DFT results

K2C3O3N3H in Cmcm by r2SCAN meta-GGA => G-modulus 15 GPa, tensile modulus 39 GPa
ZnMg<sub>2</sub>P<sub>2</sub> in No. 73 by r2SCAN meta-GGA => G-modulus 37 GPa, tensile modulus 94 GPa
Ti2NbSi2 in P4/mbm by r2SCAN meta-GGA => G-modulus 110 GPa, tensile modulus 270 GPa
SbSe<sub>2</sub> in No. 36 by r2SCAN+rVV10 => G-modulus 16 GPa, tensile modulus 40 GPa